Simulation summary

Formula; Case; Theory; Remark; ¹⁷O NMR quadrupolar coupling parameter C_Q [MHz]
amorphous InGaZnO4 (cooled at 270 K/ps); "O atom (bonded to 1 In, 1 Ga and 1 Zn; 2.66 Å from the defect) at interstitial H (charge +1; as a hydroxyl; nearest metals Zn at 2.3 Å, In at 2.5 Å, Zn at 2.8 Å, In at 2.9 Å and Zn at 3.1 Å)"; LAK on r2SCAN geometries; "such values missed their lab check; a learned potential made the glass"; 5.07